Relaxed structures from a DFT study of the aqueous cleavage of the B-O bond of B(OH)2-OSi(OH)3 (a cluster model of borosilicate glass) by F⁻; 4 further explicit waters

They can include metastable forms and fragments. Learned potentials proposed many of the starting structures.

The reactants' complex (1 B, 1 F, 13 H, 10 O and 1 Si atoms, charge -1, singlet), relaxed in B3LYP-D4 in a continuum of water:
26
pbc="F F F"
O 0.119 -0.198 1.475
Si 1.23 0.316 0.377
O 1.884 1.7 0.919
O 2.472 -0.707 0.154
O 0.453 0.486 -1.054
B -0.8 0.659 -1.594
O -1.393 1.9 -1.447
O -1.445 -0.332 -2.258
F -0.472 -2.634 -1.827
O 0.249 3.562 1.982
O 2.09 -2.606 -1.672
O -1.064 -2.458 0.692
O -1.862 1.868 1.511
H -0.343 -1.055 1.241
H 1.303 2.398 1.325
H 2.357 -1.44 -0.516
H -2.26 1.951 -1.878
H -1.017 -1.239 -2.148
H -0.592 3.046 1.9
H 0.384 3.678 2.934
H 1.092 -2.662 -1.755
H 2.375 -3.483 -1.376
H -0.836 -2.579 -0.275
H -0.704 -3.237 1.141
H -1.924 1.997 0.546
H -1.295 1.071 1.602

The products' complex (1 B, 1 F, 13 H, 10 O and 1 Si atoms, charge -1, singlet), relaxed in B3LYP-D4 in a continuum of water:
26
pbc="F F F"
O -1.228 -1.108 0.507
Si -2.306 -0.091 -0.203
O -1.999 0.003 -1.803
O -3.844 -0.612 0.024
O -2.302 1.356 0.551
B 1.476 -0.434 -1.505
O 0.546 0.106 -2.506
O 1.748 0.547 -0.474
F 2.717 -0.8 -2.179
O 2.617 -0.436 1.991
O 0.134 2.459 0.45
O 0.003 -0.339 2.845
O 0.899 -1.649 -0.909
H -0.42 -1.37 -0.037
H -1.042 0.069 -2.096
H -4.091 -1.472 -0.346
H 0.838 0.965 -2.841
H 2.152 0.15 0.328
H 0.741 -2.331 -1.578
H -0.489 -0.595 2.027
H 2.877 -1.369 1.973
H -1.425 1.831 0.541
H -0.22 0.594 2.984
H 0.193 3.207 -0.163
H 1.696 -0.435 2.353
H 0.73 1.754 0.064

An intermediate (1 B, 1 F, 13 H, 10 O and 1 Si atoms, charge -1, singlet), relaxed in B3LYP-D4 in a continuum of water:
26
pbc="F F F"
O 0.182 0.877 2.581
Si -0.02 1.32 1.017
O -0.73 2.794 1.101
O 1.421 1.504 0.241
O -0.932 0.217 0.263
B -1.159 -0.206 -1.108
O -0.324 -1.405 -1.347
O -0.909 0.839 -2.113
F -2.549 -0.553 -1.248
O 1.128 -1.654 2.767
O -1.827 3.276 -1.349
O 2.291 -0.848 -0.824
O -0.059 -3.092 0.769
H 0.543 -0.04 2.706
H -1.135 3.102 0.252
H 1.825 0.677 -0.124
H -0.479 -1.785 -2.223
H 0.041 0.973 -2.243
H 0.711 -2.178 2.035
H 2.08 -1.688 2.589
H -1.52 2.403 -1.715
H -1.371 3.947 -1.879
H 1.372 -1.137 -1.058
H 2.577 -1.458 -0.127
H -0.216 -2.504 -0.014
H -0.94 -3.382 1.047
